Computed values

compound & space group & system & theory & remark & relaxed work of separation (both faces together) [J/m²] \\
\hline
Rh & Fm-3m & cleavage through a sheet of Cu on Rh sites in the (111) plane, 4.0 Cu per nm² or 1 per 4 primitive cells of the plane, neutral cell, cut between atomic planes 2.19 Å apart & PBEsol on rescaled r²SCAN geometries & not checked against measurements; may be of another magnetic state & 4.68 \\